First-principles data

compound; system; functional; remark; result
amorphous InGaZnO4 of low density (5.53 g/cm³); "O atom (bonded to 1 In, 1 Ga and 2 Zn; 3.87 Å from the defect) at interstitial H (charge -1; as H on metal; nearest metals Zn at 1.8 Å, In at 1.9 Å, Zn at 2.5 Å, Ga at 2.8 Å and In at 3.1 Å)"; r2SCAN; "not checked against measurements; a learned potential made the glass; usually not the lowest form at this charge; without the cell's charged background, about 0.2 eV higher per unit of positive charge; with the core hole its sign may differ"; "initial-state O 1s binding-energy shift (relative to its element's mean in the defect-free film) 0.19 eV; initial-state O 1s binding-energy shift (relative to the same atom without the defect) 0.04 eV"
reaction MoCp(CO)2(NO)(g) + 6 O2(g) → Mo(s) + 7 CO2(g) + 5/2 H2(g) + NO(g); -; RPBE//rev-vdW-DF2; this method missed its lab check, putting depositions too far uphill; "electronic reaction energy -22.59 eV; reaction free energy with each gas at 1 bar (200 °C) -24.72 eV; reaction free energy with each gas at 1 bar (300 °C) -25.10 eV; reaction free energy with each gas at 1 bar (400 °C) -25.49 eV"
M-phase (P21/c) Hf0.5Zr0.5O2 (-111) film with 2 layers of metal ions and vacuum on both sides; alternating planes of hafnium and zirconium, uptake of 4 H2O per 44 Å² cell on each face; HSE06 on r²SCAN+rVV10 geometries; the same calculation in r2SCAN+rVV10 missed its lab check; "surface energy (mean of both faces, relative to the crystal and free H2O at 0 K) -0.30 J/m²; energy change from the bare film (per H2O taken up, negative if favorable) -0.930 eV"
Ti-site-substituted SrTiO3 in the perovskite structure (1 Hf per 4 f.u.); film orientation: (001), biaxial strain: -1%, SG: P4; r²SCAN+rVV10; "not checked against measurements; functionals give different space groups; for one orientation of the dopants"; largest displacement of O from its ideal site 0.39 Å